| crystal | symmetry | functional | result |
|---|---|---|---|
| C6H13Cl2Fe2NO11 | Cc | r2SCAN+U+rVV10 | shortest H–O distance 0.97 Å; shortest N–H distance 1.03 Å; shortest H–C distance 1.09 Å; shortest C–O distance 1.24 Å; shortest Fe–O distance 1.93 Å; shortest Fe–Cl distance 2.28 Å |
| LiSrHg2F8 | P-1 | r²SCAN | shortest Li–F distance 1.89 Å; shortest Hg–F distance 2.15 Å; shortest Sr–F distance 2.44 Å |
| C4H6O6Zn | P2_1/c | r2SCAN+rVV10 | shortest H–O distance 0.99 Å; shortest H–C distance 1.08 Å; shortest C–O distance 1.26 Å; shortest Zn–O distance 1.96 Å |
| CeMn2SnO6 | R3 | r2SCAN+U | shortest Sn–O distance 2.06 Å; shortest Mn–O distance 2.09 Å; shortest Ce–O distance 2.21 Å |
| CaYAu2In4 | Amm2 | r²SCAN | shortest Au–In distance 2.82 Å; shortest Ca–Au distance 3.10 Å; shortest Y–Au distance 3.10 Å |
| ScPt2Ga | I4/mmm | r²SCAN | shortest Pt–Ga distance 2.79 Å; shortest Sc–Pt distance 2.79 Å |
| TlHg2AlCl4 | P1 | r2SCAN+rVV10 | shortest Al–Cl distance 2.13 Å; first-neighbor distance r(Hg–Hg) 3.14 Å; shortest Tl–Hg distance 3.20 Å |
| TlSr2YBr8 | P2/m | r2SCAN+rVV10 | shortest Y–Br distance 2.78 Å; shortest Sr–Br distance 2.98 Å; shortest Tl–Br distance 3.14 Å |
| alpha-ytterbium dihydride | - | r²SCAN | shortest Yb–H distance 2.19 Å |
| Ba6PtN | P-31m | r2SCAN+rVV10 | shortest Ba–N distance 2.78 Å; shortest Ba–Pt distance 3.05 Å |
| Nb4SnC2Sb | P-6m2 | r²SCAN | shortest Nb–C distance 2.21 Å; shortest Nb–Sb distance 2.91 Å; shortest Nb–Sn distance 2.98 Å |
| Ag2Co2GeO6 | C2/m | r2SCAN+U | shortest Co–O distance 1.90 Å; shortest Ge–O distance 1.90 Å; shortest Ag–O distance 2.41 Å |